First-principles data

PET-OMat-S (machine-learned potential) predicts that Hf2ZrIr9 (space group No. 123) has a bulk modulus B_0 of 268 GPa.

SevenNet-l3i5 (machine-learned potential) gives FeAuSb4 (space group P2/m) a bulk modulus B_0 of 79 GPa.

PET-OMat-S+D3(BJ) (machine-learned potential) predicts that Cs4Na2Li2Te3Se (space group No. 42) has a bulk modulus B_0 of 18 GPa.

SevenNet-0 (machine-learned potential) gives BaCaCoNaN (space group No. 74) a bulk modulus B_0 of 41 GPa.

DFT-PBEsol gives Ni2AgSi (space group No. 123) a bulk modulus B_0 of 176 GPa.

PET-OMat-S (machine-learned potential) gives Pt7Sn3 (space group C2/m) a bulk modulus B_0 of 159 GPa.

DFT (r2SCAN) predicts that PtAlIn3Ga (space group No. 24) has a bulk modulus B_0 of 75 GPa.

PET-MAD-S 1.6+D3(BJ) (machine-learned potential) gives Ba4Cd4P4Br3Cl (space group No. 160) a bulk modulus B_0 of 29 GPa.